Calculated properties

1. trigonal YLaAl2Si2 in P-3m1, constrained to the CaLaAl2Si2 lattice: WC average DOS within approximately ±0.2 eV of the Fermi level 0.277 states/eV per atom
2. tetragonal TiCu2Sn in P4/mmm: vdW-DF-cx average DOS within approximately ±0.2 eV of the Fermi level 0.722 states/eV per atom, average vF 3.290 10⁵ m/s
3. cubic Co4Ti3Al in Im-3m: vdW-DF-cx average DOS within approximately ±0.2 eV of the Fermi level 0.917 states/eV per atom, spin polarization around the Fermi energy 22.09 %, maximum site-projected spin moment 0.505 Bohr magnetons
4. BaScSb in P4/nmm: HSE12s+SOC average DOS within approximately ±0.2 eV of the Fermi level 0.736 states/eV per atom
5. delafossite PtCoO2: vdW-DF2 average DOS within approximately ±0.2 eV of the Fermi level 0.259 states/eV per atom, average vF 4.397 10⁵ m/s
6. monoclinic Pt2Cu3 in C2/m: r2SCAN average DOS within approximately ±0.2 eV of the Fermi level 0.509 states/eV per atom, direction-averaged ωp 5.064 eV, orientation-averaged ρλ product 11.54 10⁻¹⁶ Ω m²
7. ScNi5 in F-43m: r2SCAN-L average DOS within approximately ±0.2 eV of the Fermi level 1.435 states/eV per atom
8. NbWSe4 in P2/m, on the lattice of NbWS4: HSE06 average DOS within approximately ±0.2 eV of the Fermi level 0.397 states/eV per atom